Calculated properties

a (100)-oriented Ge3Si2Sn surface (I-4m2, #119) (film thickness: 6.1 Å, termination: H) was studied in LDA, where its electron affinity equals 3.30 eV.
Within HSE06@PBE, a nanosheet of ordered Mg0.5Zn0.5Cl2 (C2/m, #12) (number of layers: 2) is found to have an electron affinity of 2.97 eV.
Within HSE06@PBE, a (11-20)-oriented A-type O3Y2 surface (5.5-Å-thick slab) is found to have an electron affinity of 1.45 eV. In the lab, O3Y2 (Ia-3) shows an electron affinity of 1.84 eV.
A (11-20)-oriented slab of ordered Cd0.5Hg0.5S (about 8 Å thick, with selenium in place of the outermost sulfur) was studied in PBE, where its electron affinity equals 4.17 eV.